CH$_{3}$CH$_{2}$OH* → CH$_{3}$CH$_{2}$O* + H* on Ru(0001) already carrying 2.9 × 10¹⁴ PF$_{3}$/cm², lateral cell area: 1.02 nm² | rev-vdW-DF2 | TS O···H distance (bond cleavage): 1.45 Å | abs(ν$_{imag}$) at the TS, rigid slab: 1134 cm⁻¹ | net atomic Bader charges summed over the adsorbate in the transition state: -0.30 e | ΔE$_{ZPE}$‡ for the forward reaction: -0.25 eV
elementary step COOH* → CO$_{2}$* + H* on the Al/Cu-terminated θ-CuAl$_{2}$(101) surface | rev-vdW-DF2 | TS O···H distance (bond cleavage): 1.45 Å | abs(ν$_{imag}$) at the TS, rigid slab: 1237 cm⁻¹ | net atomic Bader charges summed over the adsorbate in the transition state: -1.33 e | ΔE$_{ZPE}$‡ for the forward reaction: -0.21 eV